Computed values

Task: estimate the ωB97M-V with measured sublimation enthalpies result for the reaction Mo(N(CH3)2)4(g) + 3 BH3(g) → Mo(s) + 3 BH2N(CH3)2(g) + HN(CH3)2(g) + H2(g) (remark: this method missed its lab check).
Answer: ΔH_rxn(298 K) -7.32 eV

Task: estimate the ωB97M(2) with measured sublimation enthalpies result for the reaction Ru(cod)(CO)3(g) + 8 O2(g) → Ru(s) + 8 CO2(g) + 3 CO(g) + 6 H2(g) (cod: 1,5-cyclooctadiene) (remark: the same calculation in ωB97M-V missed its lab check).
Answer: ΔH_rxn(298 K) -31.08 eV

Task: estimate the ωB97M-V with measured sublimation enthalpies result for the reaction Rh(C2H4)2Cp(g) + 15/2 HCHO(g) → Rh(s) + 2 C2H4(g) + 15/2 CO(g) + 5 CH4(g) (remark: this method missed its lab check).
Answer: ΔH_rxn(298 K) -5.57 eV